Computed values

amorphous In-Ga-Zn oxide (In:Ga:Zn = 4:2:3), O atom (of a hydroxyl; neighbours Zn at 2.00 Å (which has 4 O), In at 2.13 Å (6 O), In at 2.22 Å (6 O); H at 1.026 Å; 1.03 Å from the defect) at interstitial H (charge +1; as a hydroxyl; nearest metals Zn at 2.2 Å, Zn at 2.6 Å, In at 2.6 Å, In at 2.7 Å and In at 2.8 Å) by DFT-r2SCAN (remark: such values missed their lab check; a learned potential made the glass) -> nuclear quadrupole coupling constant C_Q of ¹⁷O -3.26 MHz, asymmetry parameter of the nuclear quadrupole interaction 0.41
non-crystalline In–Ga–Zn oxide with [In]:[Ga]:[Zn] = 10:1:1, O atom (bonded to 3 In; 2.90 Å from the defect) at an O vacancy (charge +2; the missing O was bonded to 3 In; nearest metals In at 2.3 Å, In at 2.5 Å, In at 3.0 Å, In at 3.2 Å and In at 3.5 Å) by DFT-r2SCAN (remark: such values missed their lab check; a learned potential made the glass; the sign means little, as η is near 1) -> nuclear quadrupole coupling constant C_Q of ¹⁷O 4.71 MHz, asymmetry parameter of the nuclear quadrupole interaction 0.98
am-InGaZnO4, O atom (bonded to 1 Ga and 2 Zn; 3.29 Å from the defect) at interstitial H (charge -1; as a hydroxyl; nearest metals Zn at 2.4 Å, Zn at 2.4 Å, Zn at 2.4 Å, Zn at 2.9 Å and Zn at 3.0 Å) by DFT-r2SCAN (remark: such values missed their lab check; a learned potential made the glass; metals trap two of the electrons, and in HSE06 such forms are almost never as stable as charge +1; includes a lasting rearrangement of the glass; the sign means little, as η is near 1) -> nuclear quadrupole coupling constant C_Q of ¹⁷O 4.61 MHz, asymmetry parameter of the nuclear quadrupole interaction 0.96
non-crystalline In–Ga–Zn oxide with [In]:[Ga]:[Zn] = 1:1:2, O atom (bonded to 1 Ga and 2 Zn; 2.93 Å from the defect) at an O vacancy holding one H (charge -1; as H on metal; the missing O was bonded to 2 Ga and 1 Zn; nearest metals In at 1.8 Å, Zn at 2.1 Å, Ga at 2.7 Å, In at 3.0 Å and Ga at 3.1 Å) by LAK on r2SCAN geometries (remark: such values missed their lab check; a learned potential made the glass; it may ionize in a larger cell; metals trap two of the electrons, and in HSE06 such forms are almost never as stable as charge +1; the sign means little, as η is near 1) -> nuclear quadrupole coupling constant C_Q of ¹⁷O -3.98 MHz
a-GaZnO (Ga:Zn = 1:2), O atom (bonded to 1 Ga and 3 Zn at 1.84 to 2.14 Å), defect-free quenched configuration #1 by LAK on r2SCAN geometries (remark: such values missed their lab check; a learned potential made the glass) -> nuclear quadrupole coupling constant C_Q of ¹⁷O 2.91 MHz
non-crystalline In–Ga–Zn oxide with [In]:[Ga]:[Zn] = 5:1:6, O atom (bonded to 2 In, 1 Ga and 1 Zn; 3.24 Å from the defect) at an O vacancy holding two H (charge 0; as two H on metals; the missing O was bonded to 2 In and 1 Ga; nearest metals Ga at 1.8 Å, In at 2.1 Å, Zn at 3.0 Å, In at 3.2 Å and Zn at 3.4 Å) by LAK on r2SCAN geometries (remark: such values missed their lab check; a learned potential made the glass; includes a lasting rearrangement of the glass) -> nuclear quadrupole coupling constant C_Q of ¹⁷O 3.39 MHz
a-GaZnO (Ga:Zn = 2:1), O atom (neighbours Ga at 1.86 Å (which has 4 O), Ga at 1.95 Å (5 O), Ga at 1.99 Å (3 O); 2.07 Å from the defect) at an O vacancy holding two H (charge 0; as two H on metals; the missing O was bonded to 3 Ga; nearest metals Ga at 1.6 Å, Ga at 2.2 Å, Ga at 3.1 Å, Zn at 3.2 Å and Ga at 3.3 Å) by HSE06 on r2SCAN geometries (remark: such values missed their lab check; a learned potential made the glass) -> nuclear quadrupole coupling constant C_Q of ¹⁷O 6.43 MHz, asymmetry parameter of the nuclear quadrupole interaction 0.35
a-GaZnO (Ga:Zn = 1:1), O atom (bonded to 1 Ga and 2 Zn; 3.27 Å from the defect) at an O vacancy holding one H (charge -1; as H on metal; the missing O was bonded to 2 Ga and 2 Zn; nearest metals Ga at 1.3 Å, Zn at 1.8 Å, Zn at 2.1 Å, Zn at 3.2 Å and Zn at 3.4 Å) by HSE06 on r2SCAN geometries (remark: such values missed their lab check; a learned potential made the glass; metals trap two of the electrons, and in HSE06 such forms are almost never as stable as charge +1) -> nuclear quadrupole coupling constant C_Q of ¹⁷O 4.09 MHz
non-crystalline In–Ga–Zn oxide with [In]:[Ga]:[Zn] = 3:1:2, O atom (bonded to 1 Ga and 2 Zn; 3.90 Å from the defect) at interstitial H (charge -1; as a hydroxyl; nearest metals Zn at 2.2 Å, In at 2.4 Å, In at 2.6 Å, In at 2.7 Å and Ga at 3.0 Å) by LAK on r2SCAN geometries (remark: such values missed their lab check; a learned potential made the glass; metals trap two of the electrons, and in HSE06 such forms are almost never as stable as charge +1) -> nuclear quadrupole coupling constant C_Q of ¹⁷O 3.73 MHz